| compound | symmetry | system | method | remark | result |
|---|---|---|---|---|---|
| I⁻ formation from gaseous GaClI₂ by electron-induced ion-pair dissociation, leaving GaClI⁺ | - | - | ωB97M-V//ωB97X-D3(BJ) | not checked against measurements | thermochemical threshold energy at 0 K 7.54 eV |
| the reaction SiHCl2* → SiCl2* + H* on Si/Ti-terminated C54-TiSi2(131) (axes a < b < c) | - | - | rev-vdW-DF2 | not checked against measurements | reaction energy (each species adsorbed separately) -0.32 eV |
| Si(100)-(2×1), with one NH2 and one H on each dimer, and every NH2 on the same side of the row | - | reaction aniline → NHPh* + H* (by N-H scission, opening one of the surface's Si-Si bonds), 1.18 nm² cell, gas at 10 Pa | transition-state theory on HSE06-D3(BJ)//r2SCAN+rVV10 | r2SCAN+rVV10 missed its lab check on sticking probabilities; the product can fall back, so it assumes a further step that takes 1 s; the saddle covers only part of the step | log10 of the net rate per site in s⁻¹, ignoring competing reactions (150 °C) -7.6; log10 of the net rate per site in s⁻¹, ignoring competing reactions (250 °C) -7.1; log10 of the net rate per site in s⁻¹, ignoring competing reactions (350 °C) -8.0; log10 of the net rate per site in s⁻¹, ignoring competing reactions (450 °C) -8.8 |
| antipolar orthorhombic (Pbca) ZrO2 with Ba on 3.12% of the cation sites and compensating vacancies on 1.56% of the O sites | - | clamped to the polar phase's (111) plane at -1% biaxial strain, in its own lowest orientation, one quasi-random Zr31BaO63 cell | r2SCAN+rVV10 | not checked against measurements | energy relative to the polar Pca21 film -19.8 meV per formula unit |
| bare Mo(110) | - | reaction MoO2Cl2 → MoOCl2* + O* at a full inhibitor layer of methanesulfonic acid (bound by MeSO3H → CH3SO3* + ½ H2; 5.9 per nm²), 1.54 nm² cell | r2SCAN+rVV10 | not checked against measurements; an inhibitor lifts off the surface, over an unknown barrier; includes a rearrangement of the surface; the inhibitors move aside, over an unknown barrier; the top may be a constrained point on the way into the layer | transition-state energy (relative to the separated reactants) 0.32 eV; shift of the transition-state energy by the inhibitor (inhibited less uninhibited surface, each at its best site) 5.48 eV |
| free-standing monolayer 1H-TaS2 with two S vacancies, one in each face and as close as they can be | - | periodic sheet model, 46 atoms per supercell | rev-vdW-DF2 | - | work function 5.96 eV |
| gaseous Ti(NH2)3(NMe2) | - | name: triamido(dimethylamido)titanium | ωB97X-D3(BJ) | - | Hirshfeld charge on the Ti atom 0.55 e; least positive Hirshfeld charge on one amido ligand -0.17 e; most positive Hirshfeld charge on one amido ligand -0.15 e; Hirshfeld charge on the dimethylamido ligand -0.07 e |
| amorphous ternary oxide containing indium and gallium in a mole ratio of 2 to 1 | - | O atom (bonded to 1 In and 2 Ga; 3.62 Å from the defect) at interstitial H (charge -1; as a hydroxyl; nearest metals Ga at 2.4 Å, In at 2.4 Å, Ga at 2.4 Å, In at 2.7 Å and Ga at 2.7 Å) | HSE06 on r2SCAN geometries | such values missed their lab check; a learned potential made the glass; the structure isn't a minimum in HSE06; metals trap two of the electrons, and in HSE06 such forms are almost never as stable as charge +1 | quadrupole coupling C_Q of ¹⁷O 6.10 MHz |
| the hcp Ru(0001) / 7 atomic planes of N-terminated WC-type TaN(0001) / hcp Ru(0001) junction | - | listed from the bottom up, matched at 16:13:16 surface cells, strained by up to 1.4%, each crystal's close-packed rows turned from the last one's by 14° then 14° | r2SCAN | an idealized interface | interlayer spacing (between the TaN and the upper Ru) 1.80 Å; shortest N-Ru distance (between the TaN and the upper Ru) 1.98 Å; shortest Ta-Ru distance (between the TaN and the upper Ru) 2.99 Å |
| amorphous Si₃N₄ with 4.3 NH₂ and 4.3 NH per 100 Å² of surface | - | bis(cyclopentadienyl)ruthenium adsorbed on a full inhibitor layer of acetic acid (bound by AcOH + NH2* → C2H3O2* + NH3; 4.3 per nm²), less one molecule per cell,, slab cell with a surface area of 1.16 nm² | HSE06-D3(BJ)//r2SCAN+rVV10 | not checked against measurements; one patch of a glass that a learned potential made; the slab has a lower form | molecular adsorption energy (negative if bound) -0.86 eV |
| Ge(OH)₂⁺ formation from gas-phase GeO(OH)₂ (e⁻ + GeO(OH)₂ → Ge(OH)₂⁺ + O + 2e⁻) | - | - | CCSD(T)//ωB97X-D3(BJ) | not checked against measurements | thermochemical threshold energy at 0 K 13.37 eV |
| amorphous HfO₂ with 6.7 OH/nm² | - | inhibitor layer of HCOOH (bound by HCOOH + OH* → CHO2* + H2O), slab cell with a surface area of 1.19 nm² | rev-vdW-DF2//r2SCAN+rVV10 | r2SCAN+rVV10 missed its lab check on layers' densities and losses; one patch of a glass that a learned potential made | saturation coverage (until sites run out or further molecules gain over 1.0 eV less than the first) 6.7 molecules per nm² |
| an extra W atom in amorphous Ru70Ta30 | - | relaxed from the largest voids, mean over sites | PBEsol on r2SCAN geometries | the same calculation in r2SCAN missed its lab check; a learned potential made the glass; some hops end in hardly any well; single hops understate the barrier to diffusion | barrier of the easiest single hop 2.01 eV |
| amorphous mixed oxide of indium, gallium and zinc in the atomic proportions 2:1:2 | - | O atom (bonded to 1 Ga and 2 Zn; 2.80 Å from the defect) at an O vacancy (charge +2; the missing O was bonded to 2 In, 1 Ga and 1 Zn; nearest metals Ga at 2.1 Å, Zn at 2.4 Å, In at 2.4 Å, In at 2.6 Å and Ga at 3.2 Å) | HSE06 on r2SCAN geometries | such values missed their lab check; a learned potential made the glass | quadrupole coupling C_Q of ¹⁷O 5.34 MHz |
| inward H diffusion at stepped Ir(211) | - | 1.4 × 10¹⁴ H atoms/cm², migration from the most favorable site no deeper than 2.15 Å to the most favorable one 2.15–4.3 Å deep | BEEF-vdW on rescaled rev-vdW-DF2 geometries | - | overall barrier (without zero-point energy) 0.57 eV |
| gas-phase abstraction Pt(CH3)3Cp + OH → Pt(CH2)(CH3)2Cp + H2O | - | - | ωB97X-D3(BJ) | - | Hirshfeld charge on the Pt in the first product 0.50 e; O-H distance (new bond in the second product) 0.96 Å; O-H Mayer bond order (new bond in the second product) 1.00; Hirshfeld charge on the O in the second product -0.33 e |
| gas-phase oxidative addition RhCp + H2 → RhH2Cp | - | - | ωB97X-D3(BJ) | - | reaction entropy at 298 K and 1 bar -119.5 J/(mol K); zero-point contribution to the reaction enthalpy 17.4 kJ/mol |
| nickel monoaluminide | Pm-3m | H at a vacancy trap on the Ni sublattice | r2SCAN | not checked against measurements | log10 of the vacancies per host atom needed to trap half of the H (100 °C) -5.7; log10 of the vacancies per host atom needed to trap half of the H (400 °C) -3.4; log10 of the vacancies per host atom needed to trap half of the H (800 °C) -2.3 |
| 2H-MoSe2 | P63/mmc | C on Mo's site | G₀W₀@r2SCAN + r2SCAN+rVV10 relaxation energies | a charge may not be stable; not converged with the cell's size; not checked against measurements | transition level above valence band (-1/-2) 1.16 eV |
| wolfram | Im-3m | impurity-diffusion jump of one nickel atom into a neighboring tungsten vacancy, jump vector (0.5, 0.5, 0.5) in fractional coordinates, jump length 2.74 Å | r2SCAN + a wind-force scattering model | this method missed its lab check; not relaxed in its magnetic state; its sign is often wrong in transition metals | electron-wind coefficient K, the wind's effective charge times the resistivity (negative if pushed along the electron flow) (current along the jump) -244 μΩ cm |
| ordered Hf₀.₅Zr₀.₅O₂ | Pc | Cr(Hf) defect, ordered alloy, lowest-energy configuration for each charge state | r2SCAN | the supercell may bias an open shell's anisotropy; not checked against measurements | slope of the formation energy with tensile biaxial strain in the (001) plane (charge -2, Fermi level at the valence band top) 5 meV/%; slope of the formation energy with tensile strain under uniaxial stress along [100] (charge -2, Fermi level at the valence band top) 29 meV/% |
| oxidative attack of aqueous HO₂⁻ on the Ge–Si bond of the Ge(SiH₃)₃–SiH₃ cluster model of SiGe | - | 3 more waters included explicitly, 1 mol dm⁻³ etchant, oxidation proceeds stepwise | B3LYP-D4/C-PCM | this method missed its lab check; the vibrations don't confirm a saddle; a lower path may exist; ωB97M-V's barriers for Ge and SiGe are far above those from measured etch rates | Gibbs energy rise at 25 °C (between the two points that set ωB97M-V's barrier) 42.4 kJ/mol |
| Hg₃Sr | P6₃/mmc | cell and coordinates from the r²SCAN meta-GGA | PBEsol | - | ballistic conductance per area (across the (0001) plane) 0.596 ×10¹⁵ S/m²; ballistic conductance per area (across the (10-10) plane) 0.494 ×10¹⁵ S/m²; ballistic conductance per area (across the (11-20) plane) 0.508 ×10¹⁵ S/m²; ballistic conductance per area (across the (10-11) plane) 0.564 ×10¹⁵ S/m² |
| gaseous In(NCO)3 | - | name: tris(isocyanato)indium | binary-encounter-Bethe (BEB) theory on Hartree-Fock orbitals with an ωB97M-V threshold | not checked against measurements | total electron-impact ionization cross section at 12 eV 0.103 Å²; total electron-impact ionization cross section at 15 eV 1.07 Å²; total electron-impact ionization cross section at 20 eV 3.19 Å²; total electron-impact ionization cross section at 30 eV 7.73 Å²; total electron-impact ionization cross section at 50 eV 12.6 Å²; total electron-impact ionization cross section at 70 eV 14.4 Å² |
| gallium mononitride | - | (O(N) + Va(Ga)) complex, charge +1, spin 3/2, about Cs symmetry, nucleus: N with 3 Ga at 1.93 to 1.94 Å, with the most spin, mean of 3 alike | HSE06 | a state with opposed spins is lower; the ground state is unsure | net p spin on the atom (in its PAW sphere) 0.550 electrons |
| a-InGaZnO₄ (cooling rate 270 K/ps) | - | Ga atom (bonded to 4 O; 3.94 Å from the defect) at an O vacancy (charge 0; the missing O was bonded to 2 In and 1 Ga; nearest metals In at 1.7 Å, In at 1.8 Å, Ga at 2.4 Å, Ga at 3.5 Å and In at 3.7 Å) | HSE06 on r2SCAN geometries | such values missed their lab check; a learned potential made the glass; includes a lasting rearrangement of the glass; the sign means little, as η is near 1 | quadrupole coupling C_Q of ⁷¹Ga -10.1 MHz |
| cobalt metal | P6₃/mmc | randomly distributed C interstitials, 12.0 per 100 host sites, ferromagnetic initial configuration, static lattice, directionally averaged, two-current model | LDA + Kubo-Greenwood on PBEsol geometries | not checked against measurements; spin mixing could raise it; functionals differ widely on it | residual resistivity 41.7 μΩ cm; residual resistivity per defect concentration 3.5 μΩ cm per % of sites |
| hydrogenated amorphous silicon, with 10% H (modelled as H12Si108) | - | one H2O molecule, at one cell's lowest site, centred 2.66 Å from the nearest atom of the undisturbed glass, closest contact H to H 1.77 Å | PBE0-D3(BJ) on r2SCAN+rVV10 geometries | not checked against measurements; a learned potential made the glass; bonds of the glass change; for the intact gas, which may also react with the glass | solution energy (from the free gas, negative if bound) -0.55 eV |
| gas-phase DEA reaction CF₃OCF=CF₂ + e⁻ → CF₂OCFCF₂ + F⁻ | - | parent molecule: perfluoro(methyl vinyl ether) | ωB97M-V//ωB97X-D3(BJ) | not checked against measurements | thermochemical threshold energy at 0 K 2.16 eV |
| Si-terminated tetragonal MoSi₂(112) surface with one Si atom at 0.5 Å depth replaced by Nb | - | structural relaxation displaces niobium from the site | BEEF-vdW on rescaled rev-vdW-DF2 geometries | the same calculation in rev-vdW-DF2 missed its lab check on pure metals | substitution energy (Nb taken from solid Nb, Si returned to solid Si) 0.95 eV; segregation energy (from the like site 4.4 Å deep, negative if this site is favored) -0.65 eV |
| dangling bond on twofold Al-coordinated O with H added near the interface between amorphous Al₂O₃ and a MoS₂ monolayer | - | 2.0 Å into the a-Al₂O₃ from interface 2 | HISS | one site in one model; the defect moves or rebonds away from this site; a lower structure may be missing; a lower state of another sort isn't counted; not checked against measurements | binding energy (positive if bound) relative to a free H atom (Fermi level at the VBM of monolayer MoS2) 4.93 eV |
| gas-phase dissociative electron attachment e⁻ + ZrCl4(PMe3) → ZrCl3(PMe3) + Cl⁻ | - | - | ωB97M-V//ωB97X-D3(BJ) | not checked against measurements | thermochemical threshold energy at 0 K 1.05 eV |